ωB97M-V//ωB97X-D3(BJ) gives the gas-phase dissociative electron attachment e⁻ + WPhCl5 → WCl5⁻ + Ph (remark: not checked against measurements; far from the other functionals) a thermochemical threshold energy at 0 K of -2.32 eV.
ωB97M-V//ωB97X-D3(BJ) gives the gas-phase electron-impact dissociative ionization ReCl + e⁻ → Re⁺ + Cl + 2e⁻ (remark: not checked against measurements; unsure, as CCSD(T) disagrees; includes a large, rough spin-orbit shift; a ground state's spin is unsure) a thermochemical threshold energy at 0 K of 11.34 eV.
PBE0-D3(BJ)//ωB97X-D3(BJ) predicts that electron attachment to an isolated Al(SiH3)2 molecule with dissociation into neutral Al(SiH3) and the SiH3⁻ anion (remark: not checked against measurements) has a thermochemical threshold energy at 0 K of 0.50 eV.
ωB97M-V//ωB97X-D3(BJ) gives the electron-induced fragmentation of a free Ag(PF3) molecule into a singly charged silver cation, neutral PF3 and 2 outgoing electrons (remark: not checked against measurements) a thermochemical threshold energy at 0 K of 7.31 eV.
B2GP-PLYP-D3(BJ)//ωB97X-D3(BJ) gives e + TaF4(OH) → F + TaF3(OH)+ + 2e (dissociative ionization, gas phase) (remark: not checked against measurements) a thermochemical threshold energy at 0 K of 12.98 eV.
CCSD(T)//ωB97X-D3(BJ) predicts that the gas-phase dissociative electron attachment e⁻ + SnMe(vinyl) → Sn(vinyl) + CH3⁻ (remark: not checked against measurements) has a thermochemical threshold energy at 0 K of 2.33 eV.
B2GP-PLYP-D3(BJ)//ωB97X-D3(BJ) predicts that the gas-phase dissociative electron attachment e⁻ + AsH2Cl → AsH2 + Cl⁻ (remark: not checked against measurements) has a thermochemical threshold energy at 0 K of -0.44 eV.
B2GP-PLYP-D3(BJ)//ωB97X-D3(BJ) gives the Cl-loss channel forming SiHCl⁻ in DEA to gaseous SiHCl2 (remark: not checked against measurements) a thermochemical threshold energy at 0 K of 2.25 eV.